Simulation summary

According to r²SCAN, Ta on Hf's site in HfZrO4 (P-1) (an ordered alloy) (remark: the spin is unsure) has a number of unpaired spins in charge state +1 of 0.0, a number of unpaired spins in charge state 0 of 1, a number of unpaired spins in charge state -1 of 2, an on-site magnetic moment of Ta in the 0 charge state, integrated over the PAW sphere of 0.59 μB and an on-site magnetic moment of Ta in the -1 charge state, integrated over the PAW sphere of 1.02 μB.
At the r²SCAN level, F on O's site in B-Nb2O5 (C2/c) (on the 8f site with 2 Nb neighbours at a mean 1.94 Å) shows a number of unpaired spins in charge state +1 of 0.0 and a number of unpaired spins in charge state 0 of 1.
At the r²SCAN level, interstitial Mo in ferroelectric LiTaO3 (R3c) (remark: the spin is unsure; a lower state may be missing) shows a number of unpaired spins in charge state 0 of 0.0.
According to r²SCAN, Ta at an interstitial site in ScAl₇N₈ (Cm) (alloy with an ordered atomic arrangement) (remark: the spin is unsure; a lower state may be missing) has a number of unpaired spins in charge state +5 of 0.0, a number of unpaired spins in charge state +4 of 1, a number of unpaired spins in charge state +3 of 2, a number of unpaired spins in charge state 0 of 1, a number of unpaired spins in charge state -2 of 1 and an on-site magnetic moment of Ta in the +4 charge state, integrated over the PAW sphere of 0.55 μB.